Calculated properties

Calculations on orthorhombic LuAP with HSEsol yield a mean atomic volume of 9.7 Å³ per atom.
With DFT (r2SCAN), we obtain for BiCuBr₄(101) surface in I4₁/a, No. 88 a surface energy σ of 0.06 J m⁻².
Calculations on ZnReSbO₇ in P3̄, No. 147 with r2SCAN+rVV10 yield a crystallographic density Dx of 6.00 g/cm³, a ΔE vs. competing phases of 42 meV atom⁻¹ and a cohesive energy per atom of 4.91 eV per atom.
Calculations on Y₄Al₃Cr₃F₃₀ in R3̄, No. 148 with DFT (r2SCAN) (remark: the magnetic order is undecided) yield a net spin moment of 0.07 μ_B/atom.